{"formula": "cubic BN (F-43m) doped with C on 3.12% of the B sites (2.7×10²¹ cm⁻³)", "case": "neutral dopants in a periodic supercell, lattice constants fixed at the undoped r2SCAN values, 3m site symmetry, without SOC", "xc": "r2SCAN", "remark": "not checked against measurements", "mean energy of the minority-spin C p level in the conduction band (above the valence band edge) [eV]": 5.35, "bottom of the minority-spin C p level in the conduction band (above the valence band edge) [eV]": 4.61, "top of the minority-spin C p level in the conduction band (above the valence band edge) [eV]": 5.63, "filling of the minority-spin C p level in the conduction band [%]": 0.0, "share on C of the minority-spin C p level in the conduction band [%]": 39}